DFT results

| formula | space group | case | theory | remark | result | measured |
|---|---|---|---|---|---|---|
| RbClF₂ | #12 | - | DFT (PBEsol) | - | static k value 5.9 | - |
| R-niobium pentoxide | - | uniaxially strained by -2% along [001] | DFT (r2SCAN) | without LO-TO splitting | highest phonon wavenumber at q = 0 (without LO–TO splitting) 819 cm-1 | unstrained Nb2O5 (N, C2/m): highest zone-centre phonon 995 cm⁻¹ (298 K) |
| PbMgSnHgTe4 | P2/m | - | DFT (PBEsol) | - | DOS near E_F (about ±0.4 eV) 0.310 states/eV per atom; isotropic shear modulus μ (Hill approximation) 17.79 GPa; Young's modulus E in the Hill approximation 47.47 GPa; largest normal-mode wavenumber at the simulation cell's Brillouin-zone center 184.7 cm-1; Hill-averaged Poisson ratio 0.334; aggregate compressional wave velocity V_P 3.092 km s⁻¹ | - |
| HgCdMg₂Se₄ | #82 | - | hybrid DFT (HSE06) | - | formation energy from the elements -0.97 eV atom⁻¹ | - |
| SnAu₂Sb | #166 | biaxial ε_∥ = +0.75%, (112̄0) plane | PET-OMat-S (machine-learned potential) | - | cell volume per atom 23.8 Å^3/atom | - |
| CuAl7 | P4/mmm | - | EAM (force field) | - | cell volume per atom 16.1 Å^3/atom | - |
| Al₂RhV₅ | #115 | - | DFT (r2SCAN) | - | DOS near E_F (about ±0.2 eV) 0.630 states/eV per atom | - |
| delafossite copper aluminum oxide | #166 | uniaxially strained by +1% along [0001] | rigid-ion Morse (force field) | - | energy difference ΔE with respect to the unstrained lattice 2.254 meV/atom; stress along the uniaxial loading direction (positive for tension) 7.250 GPa | - |
| HfZnAg₂Te₄ | #82 | - | B3LYP | - | theoretical lowest direct band-gap energy E_dir 2.402 eV | - |
| TiY₂CaO₆ | #146 | in the unit cell of CaIn₂TiO₆ | DFT (r2SCAN) | - | avg. NN distance r_NN 2.027 angstrom; mean distance d_avg of the 6 nearest atoms from the Y site 2.253 angstrom | - |
| B2 GaCo | #221 | P = 3 GPa | hybrid DFT (HSE06) | - | DOS near E_F (about ±0.2 eV) 0.267 states/eV per atom; average v_F 6.169 10⁵ m/s | - |
| HfBi₂MgO₆ | #146 | strained +1.5% in shear between [112̄0] and [0001] | DD-RSH-CAM | - | theoretical lowest direct band-gap energy E_dir 5.373 eV | - |
| AlSc₅N₆ | #47 | - | PET-OMAD-S (machine-learned potential) | - | lowest zone-center optical phonon frequency (negative if imaginary) 85.12 cm-1 | - |
| AlNb | #63 | - | hybrid DFT (HSE06) | doubtful: it includes the strain energy of another functional's geometry | formation energy from the elements -0.35 eV atom⁻¹ | - |
| CdPb₆Se₇ | #139 | - | DFT (r2SCAN) | without LO-TO splitting | highest phonon wavenumber at q = 0 (without LO–TO splitting) 181 cm-1 | - |
| CuPdV₂S₄ | #164 | - | DFT (PBEsol) | - | DOS near E_F (about ±0.2 eV) 0.365 states/eV per atom; isotropic shear modulus μ (Hill approximation) 53.51 GPa; Young's modulus E in the Hill approximation 140.1 GPa; second-order elastic constant C11 177.8 GPa; second-order elastic constant C12 48.14 GPa; second-order elastic constant C13 73.29 GPa | - |